1. Ba5O(O2)4 (I4mm): DFT (r2SCAN) density 5.62 g/cm³, cohesive energy 4.72 eV/atom
2. CoFeF7 (Imma): r²SCAN+U density 3.38 g/cm³, energy above competing phases 24 meV/atom